Relaxed structures from a DFT study of these cases:
- atomic O on the stepped Ir(211) surface; 1.4 O atoms/nm²
- subsurface interstitial O under the stepped Ir(211) surface; 1.4 O atoms/nm²
- inward diffusion of O at the stepped Ir(211) surface; 1.4 O atoms/nm²
- outward diffusion of O at the stepped Ir(211) surface; 1.4 O atoms/nm²
- the transition state for diffusion of O into the stepped Ir(211) surface; 1.4 O atoms/nm²

They can include metastable forms, forms that only their symmetry keeps from distorting, and reference structures, such as a clean host or a free molecule. Many lattices were held, and may come from another functional. Learned potentials proposed many of the starting structures, and made any amorphous part.

A slab (56 Ir and 1 O atoms), relaxed in rev-vdW-DF2 with the first 16 atoms held:
57
Lattice="8.6346 0 0 -1.7269 8.4602 0 0 0 23.7" pbc="T T F"
Ir 4.317 1.762 5.5
Ir 6.044 3.878 5.5
Ir -0.864 5.993 5.5
Ir 0.864 8.108 5.5
Ir 6.908 1.41 6.288
Ir 0 3.525 6.288
Ir 1.727 5.64 6.288
Ir 3.454 7.755 6.288
Ir 0.864 1.058 7.076
Ir 2.59 3.173 7.076
Ir 4.317 5.288 7.076
Ir 6.044 7.403 7.076
Ir 3.454 0.705 7.865
Ir 5.181 2.82 7.865
Ir 6.908 4.935 7.865
Ir 0 7.05 7.865
Ir 6.059 0.333 8.628
Ir 7.792 2.451 8.62
Ir 0.885 4.571 8.628
Ir 2.611 6.68 8.623
Ir 1.742 2.104 9.431
Ir 3.464 4.221 9.433
Ir 5.191 6.337 9.433
Ir -1.713 8.448 9.431
Ir 4.327 1.755 10.204
Ir 6.049 3.874 10.208
Ir -0.855 5.985 10.204
Ir 0.875 8.098 10.201
Ir 6.921 1.412 10.963
Ir 0.001 3.512 10.963
Ir 1.73 5.631 10.99
Ir 3.463 7.754 10.99
Ir 0.867 1.055 11.79
Ir 2.585 3.17 11.786
Ir 4.323 5.284 11.79
Ir 6.046 7.408 11.786
Ir 3.45 0.706 12.543
Ir 5.176 2.823 12.546
Ir 6.904 4.939 12.546
Ir -0.002 7.054 12.543
Ir 6.058 0.322 13.345
Ir 7.8 2.444 13.326
Ir 0.896 4.576 13.345
Ir 2.617 6.676 13.314
Ir 1.753 2.102 14.202
Ir 3.467 4.215 14.172
Ir 5.199 6.337 14.172
Ir -1.708 8.438 14.202
Ir 0.839 8.128 14.84
Ir 4.331 1.744 14.862
Ir 6.053 3.871 14.863
Ir -0.842 5.984 14.862
Ir 6.854 1.454 15.567
Ir -0.054 3.571 15.567
Ir 1.663 5.61 15.674
Ir 3.471 7.825 15.674
O 2.789 6.537 16.93

A slab (56 Ir and 1 O atoms), relaxed in rev-vdW-DF2 with the first 16 atoms held:
57
Lattice="8.6346 0 0 -1.7269 8.4602 0 0 0 23.7" pbc="T T F"
Ir 4.317 1.762 5.5
Ir 6.044 3.878 5.5
Ir -0.864 5.993 5.5
Ir 0.864 8.108 5.5
Ir 6.908 1.41 6.288
Ir 0 3.525 6.288
Ir 1.727 5.64 6.288
Ir 3.454 7.755 6.288
Ir 0.864 1.058 7.076
Ir 2.59 3.173 7.076
Ir 4.317 5.288 7.076
Ir 6.044 7.403 7.076
Ir 3.454 0.705 7.865
Ir 5.181 2.82 7.865
Ir 6.908 4.935 7.865
Ir 0 7.05 7.865
Ir 6.063 0.333 8.621
Ir 7.793 2.454 8.627
Ir 0.881 4.564 8.627
Ir 2.613 6.683 8.621
Ir 1.73 2.113 9.441
Ir 3.472 4.227 9.419
Ir 5.208 6.323 9.414
Ir -1.72 8.443 9.418
Ir 4.318 1.756 10.21
Ir 6.053 3.864 10.209
Ir -0.848 5.987 10.209
Ir 0.87 8.109 10.211
Ir 6.891 1.404 10.974
Ir 0.008 3.518 10.999
Ir 1.729 5.657 10.974
Ir 3.482 7.732 10.975
Ir 0.722 0.984 11.753
Ir 2.634 3.325 11.753
Ir 4.354 5.29 11.786
Ir 6.049 7.366 11.786
Ir 3.618 0.572 12.578
Ir 5.172 2.815 12.568
Ir 6.914 4.929 12.557
Ir 0.003 7.06 12.568
O 2.103 1.807 12.946
Ir 6.113 0.312 13.345
Ir 7.776 2.45 13.344
Ir 0.881 4.582 13.344
Ir 2.643 6.638 13.345
Ir 5.214 6.317 14.21
Ir 0.041 0.005 14.251
Ir 3.457 4.188 14.25
Ir 4.359 1.753 14.935
Ir 6.048 3.872 14.888
Ir -0.857 5.99 14.888
Ir 0.882 8.068 14.935
Ir 1.748 2.097 14.968
Ir 6.879 1.431 15.599
Ir -0.083 3.592 15.639
Ir 1.7 5.663 15.599
Ir 3.441 7.766 15.592

A slab (56 Ir and 1 O atoms), relaxed in rev-vdW-DF2 with the first 16 atoms held:
57
Lattice="8.6346 0 0 -1.7269 8.4602 0 0 0 23.7" pbc="T T F"
Ir 4.317 1.762 5.5
Ir 6.044 3.878 5.5
Ir -0.864 5.993 5.5
Ir 0.864 8.108 5.5
Ir 6.908 1.41 6.288
Ir 0 3.525 6.288
Ir 1.727 5.64 6.288
Ir 3.454 7.755 6.288
Ir 0.864 1.058 7.076
Ir 2.59 3.173 7.076
Ir 4.317 5.288 7.076
Ir 6.044 7.403 7.076
Ir 3.454 0.705 7.865
Ir 5.181 2.82 7.865
Ir 6.908 4.935 7.865
Ir 0 7.05 7.865
Ir 6.064 0.336 8.625
Ir 7.788 2.454 8.626
Ir 0.884 4.566 8.625
Ir 2.609 6.683 8.624
Ir 1.736 2.108 9.438
Ir 3.464 4.227 9.418
Ir 5.186 6.336 9.418
Ir -1.718 8.452 9.438
Ir 4.32 1.76 10.207
Ir 6.051 3.872 10.203
Ir -0.861 5.99 10.207
Ir 0.871 8.102 10.201
Ir 6.915 1.404 10.983
Ir 0.007 3.518 10.983
Ir 1.737 5.633 10.988
Ir 3.462 7.746 10.988
Ir 0.865 1.055 11.791
Ir 2.59 3.16 11.806
Ir 4.335 5.272 11.768
Ir 6.054 7.404 11.807
Ir 3.456 0.701 12.536
Ir 5.172 2.827 12.539
Ir 6.9 4.942 12.539
Ir 0.004 7.048 12.535
Ir 6.081 0.337 13.327
Ir 7.778 2.46 13.33
Ir 0.886 4.549 13.326
Ir 2.601 6.688 13.326
Ir 3.465 4.229 14.188
Ir 5.183 6.334 14.188
Ir 1.757 2.143 14.255
Ir 6.885 8.426 14.256
Ir 4.348 1.781 14.862
Ir 6.018 3.9 14.863
Ir -0.875 5.96 14.862
Ir 0.91 8.07 14.914
Ir 6.813 1.494 15.59
Ir -0.101 3.602 15.589
Ir 1.67 5.673 15.567
Ir 3.41 7.805 15.567
O 1.198 0.784 15.727

A slab (56 Ir and 1 O atoms), relaxed in rev-vdW-DF2 with the first 16 atoms held:
57
Lattice="8.6346 0 0 -1.7269 8.4602 0 0 0 23.7" pbc="T T F"
Ir 4.317 1.762 5.5
Ir 6.044 3.878 5.5
Ir -0.864 5.993 5.5
Ir 0.864 8.108 5.5
Ir 6.908 1.41 6.288
Ir 0 3.525 6.288
Ir 1.727 5.64 6.288
Ir 3.454 7.755 6.288
Ir 0.864 1.058 7.076
Ir 2.59 3.173 7.076
Ir 4.317 5.288 7.076
Ir 6.044 7.403 7.076
Ir 3.454 0.705 7.865
Ir 5.181 2.82 7.865
Ir 6.908 4.935 7.865
Ir 0 7.05 7.865
Ir 6.063 0.338 8.623
Ir 7.795 2.45 8.624
Ir 0.886 4.563 8.624
Ir 2.609 6.683 8.623
Ir 1.741 2.104 9.438
Ir 3.467 4.221 9.426
Ir 5.194 6.335 9.426
Ir -1.715 8.45 9.426
Ir 4.325 1.757 10.206
Ir 6.053 3.868 10.201
Ir -0.852 5.987 10.201
Ir 0.872 8.101 10.207
Ir 6.92 1.404 10.977
Ir 0.011 3.517 10.979
Ir 1.736 5.631 10.977
Ir 3.459 7.752 10.984
Ir 0.87 1.057 11.809
Ir 2.592 3.167 11.809
Ir 4.325 5.287 11.775
Ir 6.048 7.396 11.775
Ir 5.178 2.829 12.545
Ir 6.911 4.933 12.54
Ir -0.008 7.053 12.546
Ir 3.435 0.721 12.559
Ir 6.077 0.324 13.317
Ir 7.782 2.449 13.316
Ir 0.884 4.578 13.316
Ir 2.626 6.673 13.316
Ir 3.472 4.224 14.169
Ir 5.211 6.322 14.181
Ir -1.715 8.445 14.17
Ir 1.799 2.059 14.295
Ir 4.366 1.771 14.864
Ir 6.069 3.871 14.875
Ir -0.851 5.971 14.875
Ir 0.867 8.059 14.864
Ir 6.837 1.408 15.574
Ir -0.065 3.579 15.589
Ir 1.717 5.71 15.573
Ir 3.406 7.795 15.569
O 1.324 2.44 16.228

A slab (56 Ir and 1 O atoms), relaxed in rev-vdW-DF2 with the first 16 atoms held:
57
Lattice="8.6346 0 0 -1.7269 8.4602 0 0 0 23.7" pbc="T T F"
Ir 4.317 1.762 5.5
Ir 6.044 3.878 5.5
Ir -0.864 5.993 5.5
Ir 0.864 8.108 5.5
Ir 6.908 1.41 6.288
Ir 0 3.525 6.288
Ir 1.727 5.64 6.288
Ir 3.454 7.755 6.288
Ir 0.864 1.058 7.076
Ir 2.59 3.173 7.076
Ir 4.317 5.288 7.076
Ir 6.044 7.403 7.076
Ir 3.454 0.705 7.865
Ir 5.181 2.82 7.865
Ir 6.908 4.935 7.865
Ir 0 7.05 7.865
Ir 6.029 0.342 8.627
Ir 7.791 2.451 8.639
Ir 0.871 4.6 8.627
Ir 2.64 6.657 8.611
Ir 1.792 2.293 9.34
Ir 6.747 8.361 9.34
Ir 3.499 4.236 9.456
Ir 5.185 6.3 9.456
Ir 4.335 1.745 10.229
Ir 6.067 3.859 10.229
Ir -0.843 5.978 10.229
Ir 1.08 7.931 10.243
O 1.285 0.713 10.386
Ir 6.941 1.393 11.039
Ir 0.023 3.496 11.039
Ir 1.766 5.572 11.046
Ir 3.529 7.731 11.045
Ir 2.61 3.136 11.835
Ir 4.342 5.268 11.842
Ir 6.084 7.391 11.835
Ir 0.819 1.095 12.258
Ir 3.472 0.68 12.593
Ir 5.169 2.815 12.587
Ir 6.911 4.948 12.587
Ir 0.028 7.039 12.593
Ir 6.092 0.317 13.381
Ir 7.711 2.517 13.429
Ir 0.909 4.544 13.382
Ir 2.633 6.664 13.384
Ir 3.472 4.213 14.266
Ir 5.202 6.332 14.266
Ir 1.77 2.14 14.448
Ir 6.892 8.414 14.448
Ir 4.323 1.767 14.927
Ir 6.029 3.891 14.944
Ir -0.866 5.987 14.928
Ir 0.873 8.101 14.923
Ir 1.676 5.688 15.632
Ir 3.397 7.797 15.632
Ir 6.827 1.457 15.654
Ir -0.061 3.596 15.654

A slab (56 Ir and 1 O atoms), relaxed in rev-vdW-DF2 with the first 16 atoms held:
57
Lattice="8.6346 0 0 -1.7269 8.4602 0 0 0 23.7" pbc="T T F"
Ir 4.317 1.762 5.5
Ir 6.044 3.878 5.5
Ir -0.864 5.993 5.5
Ir 0.864 8.108 5.5
Ir 6.908 1.41 6.288
Ir 0 3.525 6.288
Ir 1.727 5.64 6.288
Ir 3.454 7.755 6.288
Ir 0.864 1.058 7.076
Ir 2.59 3.173 7.076
Ir 4.317 5.288 7.076
Ir 6.044 7.403 7.076
Ir 3.454 0.705 7.865
Ir 5.181 2.82 7.865
Ir 6.908 4.935 7.865
Ir 0 7.05 7.865
Ir 6.045 0.345 8.645
Ir 7.785 2.447 8.642
Ir 0.886 4.573 8.642
Ir 2.598 6.699 8.645
Ir 5.243 6.294 9.224
Ir 1.724 2.117 9.447
Ir 3.454 4.243 9.471
Ir 6.896 8.458 9.471
Ir 4.301 1.81 10.206
Ir 6.042 3.879 10.239
Ir -0.865 5.995 10.239
Ir 0.813 8.115 10.206
Ir 6.918 1.394 11.031
Ir 0.002 3.524 11.021
Ir 1.745 5.633 11.031
Ir 3.253 7.919 11.017
O 4.77 6.681 11.08
Ir 0.891 1.088 11.836
Ir 2.567 3.14 11.836
Ir 4.265 5.054 12.047
Ir 6.262 7.501 12.047
Ir 3.414 0.738 12.633
Ir 5.208 2.753 12.607
Ir 6.911 4.933 12.608
Ir 0.071 7.037 12.606
Ir 6.078 0.312 13.384
Ir 7.805 2.44 13.38
Ir 0.897 4.555 13.38
Ir 2.637 6.673 13.384
Ir 1.735 2.109 14.286
Ir 5.213 6.319 14.305
Ir 0.059 0.01 14.393
Ir 3.456 4.171 14.393
Ir 4.328 1.741 14.941
Ir 6.054 3.861 14.928
Ir -0.845 5.987 14.928
Ir 0.888 8.103 14.941
Ir 6.868 1.457 15.639
Ir -0.056 3.572 15.645
Ir 1.674 5.671 15.639
Ir 3.422 7.782 15.639

A slab (56 Ir and 1 O atoms), relaxed in rev-vdW-DF2 with the first 16 atoms held:
57
Lattice="8.6346 0 0 -1.7269 8.4602 0 0 0 23.7" pbc="T T F"
Ir 4.317 1.762 5.5
Ir 6.044 3.878 5.5
Ir -0.864 5.993 5.5
Ir 0.864 8.108 5.5
Ir 6.908 1.41 6.288
Ir 0 3.525 6.288
Ir 1.727 5.64 6.288
Ir 3.454 7.755 6.288
Ir 0.864 1.058 7.076
Ir 2.59 3.173 7.076
Ir 4.317 5.288 7.076
Ir 6.044 7.403 7.076
Ir 3.454 0.705 7.865
Ir 5.181 2.82 7.865
Ir 6.908 4.935 7.865
Ir 0 7.05 7.865
Ir 6.083 0.321 8.631
Ir 7.779 2.427 8.595
Ir 0.869 4.578 8.636
Ir 2.632 6.699 8.595
Ir 1.739 2.119 9.443
Ir 3.453 4.218 9.443
Ir 5.197 6.326 9.442
Ir -1.705 8.448 9.442
Ir 4.356 1.731 10.187
Ir 6.011 3.878 10.207
Ir -0.847 5.979 10.224
Ir 0.857 8.14 10.207
Ir -0.185 3.412 10.886
Ir 1.8 5.844 10.886
Ir 6.909 1.36 11.011
Ir 3.503 7.764 11.011
Ir 0.882 1.056 11.823
Ir 2.806 2.997 11.824
Ir 4.323 5.27 11.823
Ir 6.067 7.384 11.817
O 1.299 4.227 11.878
Ir 3.474 0.646 12.598
Ir 5.243 2.812 12.598
Ir 6.93 4.934 12.602
Ir 0.005 7.028 12.603
Ir 6.091 0.314 13.343
Ir 7.82 2.448 13.38
Ir 2.619 6.654 13.381
Ir 0.82 4.619 13.755
Ir 5.191 6.332 14.242
Ir -1.712 8.454 14.242
Ir 1.764 2.094 14.258
Ir 3.483 4.199 14.257
Ir 4.333 1.749 14.902
Ir 6.046 3.864 14.919
Ir 0.877 8.109 14.919
Ir -0.911 6.031 15.01
Ir 6.845 1.421 15.633
Ir 3.431 7.815 15.633
Ir -0.142 3.517 15.769
Ir 1.706 5.781 15.77

A slab (56 Ir and 1 O atoms), relaxed in rev-vdW-DF2 with the first 16 atoms held:
57
Lattice="8.6346 0 0 -1.7269 8.4602 0 0 0 23.7" pbc="T T F"
Ir 4.317 1.762 5.5
Ir 6.044 3.878 5.5
Ir -0.864 5.993 5.5
Ir 0.864 8.108 5.5
Ir 6.908 1.41 6.288
Ir 0 3.525 6.288
Ir 1.727 5.64 6.288
Ir 3.454 7.755 6.288
Ir 0.864 1.058 7.076
Ir 2.59 3.173 7.076
Ir 4.317 5.288 7.076
Ir 6.044 7.403 7.076
Ir 3.454 0.705 7.865
Ir 5.181 2.82 7.865
Ir 6.908 4.935 7.865
Ir 0 7.05 7.865
Ir 6.064 0.335 8.622
Ir 7.792 2.452 8.622
Ir 0.883 4.566 8.623
Ir 2.611 6.682 8.623
Ir 1.738 2.108 9.43
Ir 3.465 4.221 9.434
Ir 5.189 6.335 9.43
Ir -1.718 8.453 9.43
Ir 4.321 1.754 10.206
Ir 6.054 3.876 10.206
Ir -0.853 5.989 10.202
Ir 0.869 8.098 10.202
Ir 6.916 1.403 10.979
Ir 0.007 3.52 10.981
Ir 1.733 5.635 10.975
Ir 3.46 7.749 10.981
Ir 0.875 1.052 11.779
Ir 2.597 3.173 11.797
Ir 4.318 5.281 11.797
Ir 6.052 7.392 11.779
Ir 5.191 2.812 12.521
Ir -0.01 7.058 12.547
Ir 3.455 0.721 12.562
Ir 6.892 4.931 12.562
Ir 6.059 0.337 13.318
Ir 7.788 2.456 13.318
Ir 0.893 4.57 13.318
Ir 2.608 6.671 13.318
Ir 1.702 2.09 14.187
Ir 3.44 4.241 14.232
Ir 5.2 6.374 14.187
Ir -1.715 8.45 14.183
Ir 4.309 1.724 14.934
Ir 6.08 3.893 14.934
Ir -0.869 5.999 14.864
Ir 0.856 8.112 14.863
Ir 6.902 1.414 15.57
Ir -0.041 3.576 15.568
Ir 1.641 5.71 15.582
Ir 3.396 7.784 15.568
O 4.351 3.497 15.949

A slab (56 Ir and 1 O atoms), relaxed in rev-vdW-DF2 with the first 16 atoms held:
57
Lattice="8.6346 0 0 -1.7269 8.4602 0 0 0 23.7" pbc="T T F"
Ir 4.317 1.762 5.5
Ir 6.044 3.878 5.5
Ir -0.864 5.993 5.5
Ir 0.864 8.108 5.5
Ir 6.908 1.41 6.288
Ir 0 3.525 6.288
Ir 1.727 5.64 6.288
Ir 3.454 7.755 6.288
Ir 0.864 1.058 7.076
Ir 2.59 3.173 7.076
Ir 4.317 5.288 7.076
Ir 6.044 7.403 7.076
Ir 3.454 0.705 7.865
Ir 5.181 2.82 7.865
Ir 6.908 4.935 7.865
Ir 0 7.05 7.865
Ir 6.063 0.338 8.626
Ir 7.789 2.449 8.627
Ir 0.879 4.567 8.618
Ir 2.607 6.683 8.615
Ir 1.733 2.113 9.421
Ir 3.46 4.238 9.414
Ir 5.192 6.34 9.427
Ir -1.717 8.45 9.445
Ir 4.321 1.758 10.202
Ir 6.044 3.883 10.212
Ir -0.858 5.993 10.204
Ir 0.866 8.101 10.202
Ir 6.918 1.399 10.984
Ir 0.006 3.524 10.98
Ir 1.739 5.631 10.984
Ir 3.46 7.748 10.975
Ir 0.869 1.05 11.801
Ir 2.604 3.165 11.755
Ir 4.341 5.298 11.8
Ir 6.059 7.405 11.829
Ir 3.426 0.699 12.534
Ir 5.166 2.826 12.54
Ir 6.912 4.947 12.546
Ir -0.011 7.059 12.557
Ir 6.065 0.339 13.315
Ir 7.779 2.436 13.292
Ir 0.871 4.577 13.314
Ir 2.635 6.674 13.303
Ir 1.727 2.123 14.176
Ir 3.454 4.23 14.18
Ir 5.192 6.391 14.26
Ir 4.255 1.791 14.841
Ir 6.015 3.85 14.859
Ir -0.832 5.919 14.914
Ir 0.851 8.115 14.892
Ir 3.329 7.842 15.55
Ir 6.744 1.473 15.55
Ir -0.036 3.476 15.56
Ir 1.685 5.692 15.553
Ir 0.407 0.642 15.721
O 6.537 7.212 15.727

A slab (56 Ir and 1 O atoms), relaxed in rev-vdW-DF2 with the first 16 atoms held:
57
Lattice="8.6346 0 0 -1.7269 8.4602 0 0 0 23.7" pbc="T T F"
Ir 4.317 1.762 5.5
Ir 6.044 3.878 5.5
Ir -0.864 5.993 5.5
Ir 0.864 8.108 5.5
Ir 6.908 1.41 6.288
Ir 0 3.525 6.288
Ir 1.727 5.64 6.288
Ir 3.454 7.755 6.288
Ir 0.864 1.058 7.076
Ir 2.59 3.173 7.076
Ir 4.317 5.288 7.076
Ir 6.044 7.403 7.076
Ir 3.454 0.705 7.865
Ir 5.181 2.82 7.865
Ir 6.908 4.935 7.865
Ir 0 7.05 7.865
Ir 6.068 0.336 8.628
Ir 7.789 2.445 8.628
Ir 0.878 4.568 8.615
Ir 2.606 6.687 8.619
Ir 1.736 2.111 9.423
Ir 3.462 4.237 9.413
Ir 5.194 6.341 9.424
Ir -1.713 8.449 9.445
Ir 4.321 1.756 10.205
Ir 6.048 3.876 10.205
Ir -0.858 5.991 10.206
Ir 0.863 8.1 10.205
Ir 6.921 1.391 10.99
Ir 0.001 3.516 10.974
Ir 1.724 5.635 10.984
Ir 3.456 7.746 10.975
Ir 0.869 1.052 11.82
Ir 2.595 3.176 11.762
Ir 4.33 5.277 11.762
Ir 6.054 7.399 11.828
Ir 3.438 0.691 12.546
Ir 5.178 2.813 12.537
Ir 6.901 4.946 12.548
Ir -0.035 7.086 12.577
Ir 6.1 0.31 13.348
Ir 7.774 2.429 13.319
Ir 0.881 4.561 13.298
Ir 2.618 6.669 13.287
Ir 1.756 2.15 14.154
Ir 3.48 4.223 14.178
Ir 5.185 6.32 14.184
Ir 4.334 1.756 14.846
Ir 6.059 3.855 14.869
Ir -0.892 5.963 14.851
Ir 0.789 8.129 14.928
Ir 1.646 5.695 15.539
Ir 3.314 7.765 15.522
Ir 6.79 1.421 15.612
Ir 0.002 3.565 15.566
Ir 0.733 0.936 16.067
O 7.812 0.858 17.15

A slab (56 Ir and 1 O atoms), relaxed in rev-vdW-DF2 with the first 16 atoms held:
57
Lattice="8.6346 0 0 -1.7269 8.4602 0 0 0 23.7" pbc="T T F"
Ir 4.317 1.762 5.5
Ir 6.044 3.878 5.5
Ir -0.864 5.993 5.5
Ir 0.864 8.108 5.5
Ir 6.908 1.41 6.288
Ir 0 3.525 6.288
Ir 1.727 5.64 6.288
Ir 3.454 7.755 6.288
Ir 0.864 1.058 7.076
Ir 2.59 3.173 7.076
Ir 4.317 5.288 7.076
Ir 6.044 7.403 7.076
Ir 3.454 0.705 7.865
Ir 5.181 2.82 7.865
Ir 6.908 4.935 7.865
Ir 0 7.05 7.865
Ir 6.057 0.342 8.631
Ir 7.787 2.45 8.625
Ir 0.881 4.568 8.624
Ir 2.61 6.686 8.625
Ir 0.014 0.002 9.408
Ir 1.729 2.113 9.429
Ir 3.456 4.228 9.429
Ir 5.181 6.331 9.408
Ir 4.318 1.761 10.212
Ir 6.044 3.877 10.211
Ir -0.844 5.976 10.194
Ir 0.864 8.107 10.211
Ir 6.909 1.411 10.995
Ir 0.004 3.515 10.996
Ir 1.737 5.637 10.996
Ir 3.452 7.753 10.995
Ir 6.114 7.345 11.663
Ir 0.854 1.039 11.776
Ir 2.582 3.179 11.801
Ir 4.332 5.3 11.776
Ir 3.418 0.716 12.545
Ir 5.161 2.851 12.545
Ir 6.897 4.939 12.569
Ir -0.007 7.058 12.569
Ir 7.81 2.433 13.35
Ir 0.875 4.572 13.338
Ir 5.897 0.472 13.351
Ir 2.631 6.665 13.35
O 5.7 7.684 13.616
Ir 1.759 2.116 14.209
Ir 3.457 4.197 14.209
Ir 0.212 0.134 14.682
Ir 5.091 6.109 14.68
Ir 4.292 1.782 14.897
Ir 6.058 3.794 14.928
Ir -0.847 5.978 14.92
Ir 0.946 8.108 14.928
Ir -0.049 3.564 15.598
Ir 1.678 5.679 15.598
Ir 6.865 1.435 15.654
Ir 3.42 7.791 15.654

A slab (56 Ir and 1 O atoms), relaxed in rev-vdW-DF2 with the first 16 atoms held:
57
Lattice="8.6346 0 0 -1.7269 8.4602 0 0 0 23.7" pbc="T T F"
Ir 4.317 1.762 5.5
Ir 6.044 3.878 5.5
Ir -0.864 5.993 5.5
Ir 0.864 8.108 5.5
Ir 6.908 1.41 6.288
Ir 0 3.525 6.288
Ir 1.727 5.64 6.288
Ir 3.454 7.755 6.288
Ir 0.864 1.058 7.076
Ir 2.59 3.173 7.076
Ir 4.317 5.288 7.076
Ir 6.044 7.403 7.076
Ir 3.454 0.705 7.865
Ir 5.181 2.82 7.865
Ir 6.908 4.935 7.865
Ir 0 7.05 7.865
Ir 6.042 0.313 8.586
Ir 7.81 2.477 8.586
Ir 0.881 4.574 8.635
Ir 2.602 6.683 8.635
Ir 1.732 2.112 9.446
Ir 3.459 4.226 9.435
Ir 5.184 6.342 9.446
Ir -1.682 8.424 9.412
Ir 4.318 1.772 10.219
Ir 6.035 3.875 10.218
Ir -0.864 5.983 10.22
Ir 0.873 8.111 10.22
Ir 6.976 1.355 10.738
Ir -0.011 3.526 11.011
Ir 1.722 5.645 11.003
Ir 3.451 7.766 11.011
Ir 0.859 1.062 11.82
Ir 2.544 3.183 11.792
Ir 4.299 5.332 11.792
Ir 6.04 7.406 11.82
Ir 3.452 0.719 12.59
O 6.516 1.73 12.591
Ir 4.98 2.985 12.604
Ir 6.894 4.934 12.59
Ir -0.015 7.062 12.573
Ir 0.903 4.602 13.358
Ir 2.581 6.656 13.36
Ir 6.011 0.119 13.579
Ir 7.994 2.547 13.578
Ir -1.694 8.434 14.249
Ir 1.804 2.091 14.265
Ir 3.426 4.256 14.252
Ir 5.221 6.277 14.268
Ir 4.36 1.742 14.935
Ir 6.073 3.84 14.936
Ir -0.863 5.993 14.907
Ir 0.863 8.106 14.907
Ir 6.884 1.429 15.675
Ir 0.014 3.642 15.726
Ir 1.654 5.698 15.675
Ir 3.342 7.718 15.726

A slab (56 Ir and 1 O atoms), relaxed in rev-vdW-DF2 with the first 16 atoms held:
57
Lattice="8.6346 0 0 -1.7269 8.4602 0 0 0 23.7" pbc="T T F"
Ir 4.317 1.762 5.5
Ir 6.044 3.878 5.5
Ir -0.864 5.993 5.5
Ir 0.864 8.108 5.5
Ir 6.908 1.41 6.288
Ir 0 3.525 6.288
Ir 1.727 5.64 6.288
Ir 3.454 7.755 6.288
Ir 0.864 1.058 7.076
Ir 2.59 3.173 7.076
Ir 4.317 5.288 7.076
Ir 6.044 7.403 7.076
Ir 3.454 0.705 7.865
Ir 5.181 2.82 7.865
Ir 6.908 4.935 7.865
Ir 0 7.05 7.865
Ir 6.061 0.33 8.63
Ir 7.787 2.446 8.616
Ir 0.884 4.577 8.641
Ir 2.616 6.689 8.632
Ir 1.744 2.101 9.424
Ir 3.469 4.218 9.427
Ir 5.19 6.334 9.431
Ir -1.717 8.448 9.429
Ir 4.331 1.748 10.214
Ir 6.041 3.871 10.206
Ir -0.849 5.99 10.196
Ir 0.877 8.101 10.212
Ir 0.007 3.517 10.942
Ir 6.916 1.414 10.954
Ir 1.73 5.647 10.988
Ir 3.474 7.756 11.016
Ir 6.047 7.378 11.745
Ir 0.857 1.05 11.779
Ir 2.582 3.171 11.78
Ir 4.302 5.309 11.784
Ir 6.917 4.921 12.532
Ir 3.501 0.704 12.569
Ir 5.155 2.81 12.551
Ir 0.028 7.053 12.558
Ir 7.777 2.52 13.267
Ir 0.882 4.554 13.329
Ir 2.682 6.761 13.392
O 6.962 0.727 13.705
Ir 5.206 6.254 14.111
Ir 1.714 2.098 14.207
Ir 3.429 4.235 14.185
Ir -1.675 8.31 14.164
Ir 5.987 3.896 14.837
Ir 0.835 8.144 14.849
Ir 4.231 1.821 14.86
Ir -0.851 5.947 14.854
Ir 4.245 8.368 15.259
Ir -0.102 3.508 15.6
Ir 1.657 5.586 15.614
Ir 6.563 2.053 16.381
Ir 2.454 7.623 16.676
